First-principles data

Compound; Space group; Method; Remark; Theoretical E_g [eV]
Tm2O2(CN2); P-3m1, No. 164; r2SCAN meta-GGA; 4f levels left out; 4.4
BiAlO3 (bismuth aluminum oxide); R3m, No. 160; HSE06 hybrid DFT; -; 4.0
Y2CS; P63/mmc; HSE06 hybrid DFT; -; 0.7
CaY2Te4 (calcium yttrium telluride); P2/m, No. 10; DD-r2SCANH with spin-orbit coupling; -; 1.3